{"formula": "Ce-substituted polar orthorhombic HfO₂ (12.5% of cation sites) with plane-by-plane dopant filling of adjacent cation planes normal to the Pca2_1 c axis", "case": "Pbcm-mediated uniform switching, O displaced through the metal planes, Hf₂₈Ce₄O₆₄ supercell, no external stress", "xc": "r²SCAN+rVV10", "remark": "this method missed its lab check; real films switch at far lower fields", "intrinsic coercive field from the maximum slope of the switching path, forward [MV/cm]": 16.0, "intrinsic E_c from the steepest slope of the path (backward) [MV/cm]": 16.0}
{"formula": "w-AlN:Sc with Sc at 41.7% of cation sites", "case": "biaxially strained (-3%) (0001) film, single Al₂₈Sc₂₀N₄₈ SQS, coherent polarization reversal through the layered hexagonal phase", "xc": "DFT-PBEsol", "remark": "the same calculation in r2SCAN+rVV10 missed its lab check; real films switch at far lower fields", "intrinsic coercive field from the maximum slope of the switching path, forward [MV/cm]": 27.9, "intrinsic E_c from the steepest slope of the path (backward) [MV/cm]": 28.0}
{"formula": "polar orthorhombic (Pca21) ZrO2 with Ti on 6.25% of the cation sites", "case": "(111) film at 0% biaxial strain, one quasi-random Zr30Ti2O64 cell, uniform polarization reversal with oxygen crossing the cation planes, through Pbcm", "xc": "DFT (r2SCAN)", "remark": "the same calculation in r2SCAN+rVV10 missed its lab check; real films switch at far lower fields", "intrinsic coercive field from the maximum slope of the switching path, forward [MV/cm]": 13.4, "intrinsic E_c from the steepest slope of the path (backward) [MV/cm]": 13.8}
{"formula": "polar Pca2₁ Hf₀.₅Zr₀.₅O₂ containing Al on 6.25% of cation sites together with compensating O-site vacancies on 1.56% of O sites", "case": "biaxially strained (-1%) (111) film, single Hf₁₅Zr₁₅Al₂O₆₃ SQS, coherent polarization reversal through the tetragonal structure", "xc": "DFT (LDA)", "remark": "the same calculation in r2SCAN+rVV10 missed its lab check; the tetragonal structure is distorted; real films switch at far lower fields", "intrinsic coercive field from the maximum slope of the switching path, forward [MV/cm]": 13.4, "intrinsic E_c from the steepest slope of the path (backward) [MV/cm]": 6.4}
{"formula": "polar orthorhombic (Pca21) ZrO2 with Sr on 3.12% of the cation sites and compensating vacancies on 1.56% of the O sites", "case": "(001) film at -1% biaxial strain, one quasi-random Zr31SrO63 cell, uniform polarization reversal through the tetragonal structure", "xc": "r²SCAN+rVV10", "remark": "this method missed its lab check; real films switch at far lower fields", "intrinsic coercive field from the maximum slope of the switching path, forward [MV/cm]": 8.6, "intrinsic E_c from the steepest slope of the path (backward) [MV/cm]": 4.3}
{"formula": "polar orthorhombic (Pca21) HfO2 with La on 6.25% of the cation sites and F on 3.12% of the anion sites", "case": "stress-free, one quasi-random Hf30La2O62F2 cell, uniform polarization reversal with oxygen crossing the cation planes, through Pbcm", "xc": "DFT (LDA)", "remark": "the same calculation in r2SCAN+rVV10 missed its lab check; real films switch at far lower fields", "intrinsic coercive field from the maximum slope of the switching path, forward [MV/cm]": 19.2, "intrinsic E_c from the steepest slope of the path (backward) [MV/cm]": 18.2}
{"formula": "polar Pca2₁ ZrO₂ containing Mg on 6.25% of cation sites together with compensating O-site vacancies on 3.12% of O sites", "case": "zero pressure, single Zr₃₀Mg₂O₆₂ SQS realization, uniform (no nucleation or domain walls) switching through the tetragonal phase", "xc": "DFT-PBEsol", "remark": "the same calculation in r2SCAN+rVV10 missed its lab check; real films switch at far lower fields", "intrinsic coercive field from the maximum slope of the switching path, forward [MV/cm]": 5.4, "intrinsic E_c from the steepest slope of the path (backward) [MV/cm]": 4.7}
{"formula": "orthorhombic Pca2_1 Hf₀.₅Zr₀.₅O₂ with Gd and Ga on 3.12% and 3.12% of the cation sites and compensating V_O on 1.56% of the O sites", "case": "fully relaxed at zero stress, one Hf₁₅Zr₁₅GdGaO₆₃ special quasirandom structure, uniform switching path that exchanges the polar and spacer layers", "xc": "r²SCAN+rVV10", "remark": "this method missed its lab check; real films switch at far lower fields", "intrinsic coercive field from the maximum slope of the switching path, forward [MV/cm]": 9.3, "intrinsic E_c from the steepest slope of the path (backward) [MV/cm]": 8.2}
{"formula": "polar Pca2₁ HfO₂ containing Ba on 3.12% of cation sites together with compensating O-site vacancies on 1.56% of O sites", "case": "uniform cation-plane-crossing switching path through Pbcm (oxygen crosses), (001) film, ε_biax = -2%, one quasirandom Hf₃₁BaO₆₃ cell", "xc": "DFT (r2SCAN)", "remark": "the same calculation in r2SCAN+rVV10 missed its lab check; real films switch at far lower fields", "intrinsic coercive field from the maximum slope of the switching path, forward [MV/cm]": 22.3, "intrinsic E_c from the steepest slope of the path (backward) [MV/cm]": 20.8}
{"formula": "Pca2₁ ZrO₂ with 6.25% Ge on the cation sites", "case": "(001) film, -3% biaxial strain, Zr₃₀Ge₂O₆₄ SQS cell, homogeneous polarization switching with polar and spacer layers interchanged", "xc": "DFT-PBEsol", "remark": "the same calculation in r2SCAN+rVV10 missed its lab check; real films switch at far lower fields", "intrinsic coercive field from the maximum slope of the switching path, forward [MV/cm]": 7.3, "intrinsic E_c from the steepest slope of the path (backward) [MV/cm]": 7.3}
{"formula": "polar ZrO₂ (Pca2_1, No. 29) with 12.5% overall cation-site Y occupancy built up by successively filling adjacent cation layers parallel to the bc plane and 3.12% of the O positions left empty to compensate", "case": "homogeneous switching via polar/spacer layer exchange, stress-free Zr₂₈Y₄O₆₂ cell", "xc": "r²SCAN+rVV10", "remark": "this method missed its lab check; the polar phase is strongly distorted; real films switch at far lower fields", "intrinsic coercive field from the maximum slope of the switching path, forward [MV/cm]": 7.1, "intrinsic E_c from the steepest slope of the path (backward) [MV/cm]": 4.8}
{"formula": "w-AlN:Gd with Gd at 8.33% of cation sites", "case": "σ = 0, Al₄₄Gd₄N₄₈ SQS (one configuration), homogeneous P reversal, wurtzite → h-BN-like → inverted wurtzite", "xc": "r²SCAN+rVV10", "remark": "this method missed its lab check; real films switch at far lower fields", "intrinsic coercive field from the maximum slope of the switching path, forward [MV/cm]": 29.9, "intrinsic E_c from the steepest slope of the path (backward) [MV/cm]": 29.8}
{"formula": "w-Al₀.₈₃Sc₀.₁₇N:La with La at 8.33% of cation sites", "case": "σ = 0, Al₃₆Sc₈La₄N₄₈ SQS (one configuration), homogeneous P reversal, wurtzite → h-BN-like → inverted wurtzite", "xc": "DFT-PBEsol", "remark": "the same calculation in r2SCAN+rVV10 missed its lab check; real films switch at far lower fields", "intrinsic coercive field from the maximum slope of the switching path, forward [MV/cm]": 19.7, "intrinsic E_c from the steepest slope of the path (backward) [MV/cm]": 21.4}
{"formula": "polar Pca2₁ ZrO₂ containing Ba on 3.12% of cation sites together with compensating O-site vacancies on 1.56% of O sites", "case": "(001) film, 0% biaxial strain, Zr₃₁BaO₆₃ SQS cell, homogeneous polarization switching with polar and spacer layers interchanged", "xc": "DFT (LDA)", "remark": "the same calculation in r2SCAN+rVV10 missed its lab check; real films switch at far lower fields", "intrinsic coercive field from the maximum slope of the switching path, forward [MV/cm]": 9.1, "intrinsic E_c from the steepest slope of the path (backward) [MV/cm]": 7.2}
{"formula": "HfO₂, polar orthorhombic phase (Pca21)", "case": "coherent (nucleation-free) switching with polar-spacer role reversal, (101) film, +1% biaxial strain", "xc": "r²SCAN+rVV10", "remark": "this method missed its lab check; real films switch at far lower fields", "intrinsic coercive field from the maximum slope of the switching path, forward [MV/cm]": 17.2, "intrinsic E_c from the steepest slope of the path (backward) [MV/cm]": 17.2}
{"formula": "polar Pca2₁ ZrO₂ containing Cd on 6.25% of cation sites together with compensating O-site vacancies on 3.12% of O sites", "case": "fully relaxed at zero stress, one Zr₃₀Cd₂O₆₂ special quasirandom structure, uniform switching path that exchanges the polar and spacer layers", "xc": "DFT-PBEsol", "remark": "the same calculation in r2SCAN+rVV10 missed its lab check; real films switch at far lower fields", "intrinsic coercive field from the maximum slope of the switching path, forward [MV/cm]": 8.2, "intrinsic E_c from the steepest slope of the path (backward) [MV/cm]": 3.4}
{"formula": "Pca2₁ Hf₀.₅Zr₀.₅O₂ with 6.25% Ce on the cation sites", "case": "(111) film, +2% biaxial strain, Hf₁₅Zr₁₅Ce₂O₆₄ SQS cell, homogeneous polarization switching with polar and spacer layers interchanged", "xc": "r²SCAN+rVV10", "remark": "this method missed its lab check; another path to the same state is lower; real films switch at far lower fields", "intrinsic coercive field from the maximum slope of the switching path, forward [MV/cm]": 13.2, "intrinsic E_c from the steepest slope of the path (backward) [MV/cm]": 13.1}
{"formula": "oxygen-deficient ferroelectric o-phase HfO₂ (Pca2_1), uncompensated, O-site vacancy fraction 1.56%", "case": "(001) film at +2% biaxial strain, Hf32O63 cell, uniform polarization reversal with oxygen crossing the cation planes, through Pbcm", "xc": "DFT-PBEsol", "remark": "the same calculation in r2SCAN+rVV10 missed its lab check; real films switch at far lower fields", "intrinsic coercive field from the maximum slope of the switching path, forward [MV/cm]": 16.0, "intrinsic E_c from the steepest slope of the path (backward) [MV/cm]": 16.1}
{"formula": "polar Pca2₁ ZrO₂ containing Er on 6.25% of cation sites together with compensating O-site vacancies on 1.56% of O sites", "case": "σ = 0, Zr₃₀Er₂O₆₃ SQS (one configuration), homogeneous P reversal through Pbcm, O anions traversing the metal planes", "xc": "DFT (LDA)", "remark": "the same calculation in r2SCAN+rVV10 missed its lab check; real films switch at far lower fields", "intrinsic coercive field from the maximum slope of the switching path, forward [MV/cm]": 16.2, "intrinsic E_c from the steepest slope of the path (backward) [MV/cm]": 14.7}
{"formula": "polar o-phase HfO₂ with Zr replacing 50% of the cations plane by plane, in adjacent cation planes normal to its b axis", "case": "Pbcm-mediated uniform switching, O displaced through the metal planes, Hf₁₆Zr₁₆O₆₄ supercell, no external stress", "xc": "r²SCAN+rVV10", "remark": "this method missed its lab check; real films switch at far lower fields", "intrinsic coercive field from the maximum slope of the switching path, forward [MV/cm]": 15.7, "intrinsic E_c from the steepest slope of the path (backward) [MV/cm]": 15.7}
{"formula": "ZrO₂, polar orthorhombic phase (Pca21)", "case": "biaxial strain -2% in the (001) film plane, domain-wall-free polarization switching through the t-phase", "xc": "r²SCAN+rVV10", "remark": "this method missed its lab check; real films switch at far lower fields", "intrinsic coercive field from the maximum slope of the switching path, forward [MV/cm]": 11.9, "intrinsic E_c from the steepest slope of the path (backward) [MV/cm]": 12.0}
{"formula": "w-GaN:Y with Y at 33.3% of cation sites", "case": "biaxially strained (+3%) (0001) film, single Ga₃₂Y₁₆N₄₈ SQS, coherent polarization reversal through the layered hexagonal phase", "xc": "DFT (r2SCAN)", "remark": "the same calculation in r2SCAN+rVV10 missed its lab check; real films switch at far lower fields", "intrinsic coercive field from the maximum slope of the switching path, forward [MV/cm]": 21.6, "intrinsic E_c from the steepest slope of the path (backward) [MV/cm]": 21.7}
{"formula": "P6_3mc ZnO", "case": "film orientation (0001), biaxial strain -3%, switching path: uniform, via layered hexagonal", "xc": "r²SCAN+rVV10", "remark": "this method missed its lab check; real films switch at far lower fields", "intrinsic coercive field from the maximum slope of the switching path, forward [MV/cm]": 48.8, "intrinsic E_c from the steepest slope of the path (backward) [MV/cm]": 48.7}
{"formula": "Pca2₁ Hf₀.₅Zr₀.₅O₂ with 12.5% Sn on the cation sites", "case": "zero pressure, single Hf₁₄Zr₁₄Sn₄O₆₄ SQS realization, uniform (no nucleation or domain walls) switching through the tetragonal phase", "xc": "DFT-PBEsol", "remark": "the same calculation in r2SCAN+rVV10 missed its lab check; the tetragonal structure is no minimum here, so the path may pass by others; real films switch at far lower fields", "intrinsic coercive field from the maximum slope of the switching path, forward [MV/cm]": 12.5, "intrinsic E_c from the steepest slope of the path (backward) [MV/cm]": 11.9}
{"formula": "polar Pca2₁ ZrO₂ containing Mg on 3.12% of cation sites together with compensating O-site vacancies on 1.56% of O sites", "case": "uniform cation-plane-crossing switching path through Pbcm (oxygen crosses), (001) film, ε_biax = -1%, one quasirandom Zr₃₁MgO₆₃ cell", "xc": "r²SCAN+rVV10", "remark": "this method missed its lab check; real films switch at far lower fields", "intrinsic coercive field from the maximum slope of the switching path, forward [MV/cm]": 13.8, "intrinsic E_c from the steepest slope of the path (backward) [MV/cm]": 13.8}
{"formula": "polar orthorhombic (Pca21) HfO2 with Ce on 18.8% of the cation sites", "case": "stress-free, one quasi-random Hf26Ce6O64 cell, uniform polarization reversal with the polar and spacer layers swapping roles", "xc": "DFT-PBEsol", "remark": "the same calculation in r2SCAN+rVV10 missed its lab check; another path to the same state is lower; real films switch at far lower fields", "intrinsic coercive field from the maximum slope of the switching path, forward [MV/cm]": 13.5, "intrinsic E_c from the steepest slope of the path (backward) [MV/cm]": 13.4}
{"formula": "polar Pca2₁ ZrO₂ containing In on 6.25% of cation sites together with compensating O-site vacancies on 1.56% of O sites", "case": "fully relaxed at zero stress, one Zr₃₀In₂O₆₃ special quasirandom structure, uniform switching path that exchanges the polar and spacer layers", "xc": "DFT-PBEsol", "remark": "the same calculation in r2SCAN+rVV10 missed its lab check; real films switch at far lower fields", "intrinsic coercive field from the maximum slope of the switching path, forward [MV/cm]": 8.1, "intrinsic E_c from the steepest slope of the path (backward) [MV/cm]": 7.7}
{"formula": "Pca2₁ HfO₂ with 6.25% Sn on the cation sites", "case": "fully relaxed at zero stress, one Hf₃₀Sn₂O₆₄ special quasirandom structure, uniform switching path that exchanges the polar and spacer layers", "xc": "DFT-PBEsol", "remark": "the same calculation in r2SCAN+rVV10 missed its lab check; real films switch at far lower fields", "intrinsic coercive field from the maximum slope of the switching path, forward [MV/cm]": 13.3, "intrinsic E_c from the steepest slope of the path (backward) [MV/cm]": 13.3}
{"formula": "w-ZnO:Mg with Mg at 50% of cation sites", "case": "σ = 0, Zn₂₄Mg₂₄O₄₈ SQS (one configuration), homogeneous P reversal, wurtzite → h-BN-like → inverted wurtzite", "xc": "r²SCAN+rVV10", "remark": "this method missed its lab check; real films switch at far lower fields", "intrinsic coercive field from the maximum slope of the switching path, forward [MV/cm]": 9.2, "intrinsic E_c from the steepest slope of the path (backward) [MV/cm]": 9.3}
{"formula": "Pca2₁ HfO₂ with 18.8% Ti on the cation sites", "case": "fully relaxed at zero stress, one Hf₂₆Ti₆O₆₄ special quasirandom structure, uniform switching path that exchanges the polar and spacer layers", "xc": "DFT (r2SCAN)", "remark": "the same calculation in r2SCAN+rVV10 missed its lab check; real films switch at far lower fields", "intrinsic coercive field from the maximum slope of the switching path, forward [MV/cm]": 14.1, "intrinsic E_c from the steepest slope of the path (backward) [MV/cm]": 16.0}
{"formula": "Y,F-codoped polar orthorhombic HfO₂ (Pca2₁) with Y on 3.12% of cation sites and F on 1.56% of anion sites", "case": "zero pressure, single Hf₃₁YO₆₃F SQS realization, uniform (no nucleation or domain walls) switching through the tetragonal phase", "xc": "DFT (LDA)", "remark": "the same calculation in r2SCAN+rVV10 missed its lab check; real films switch at far lower fields", "intrinsic coercive field from the maximum slope of the switching path, forward [MV/cm]": 17.9, "intrinsic E_c from the steepest slope of the path (backward) [MV/cm]": 17.8}
{"formula": "polar orthorhombic (Pca21) ZrO2 with La on 6.25% of the cation sites and compensating vacancies on 1.56% of the O sites", "case": "stress-free, one quasi-random Zr30La2O63 cell, uniform polarization reversal with the polar and spacer layers swapping roles", "xc": "DFT (r2SCAN)", "remark": "the same calculation in r2SCAN+rVV10 missed its lab check; real films switch at far lower fields", "intrinsic coercive field from the maximum slope of the switching path, forward [MV/cm]": 7.7, "intrinsic E_c from the steepest slope of the path (backward) [MV/cm]": 2.8}